| Formula | Case | Theory | Remark | Free energy of TS1 (Si–O formation with H transfer) relative to the isolated reactants at 25 °C [kJ/mol] |
|---|---|---|---|---|
| aqueous-phase H₂O₂/HCl oxidation of the Si–Si bond in a SiH(SiH₃)F-SiH₃ cluster representing silicon | 3 extra explicit H2O, preassociated etchant at 1 mol/L, multistep oxidation | LC-ωPBE-D3(BJ)/SMD//B3LYP-D4 | this method missed its lab check; in ωB97M-V/SMD it lies below a neighboring minimum, so is no barrier from that side | 55.5 |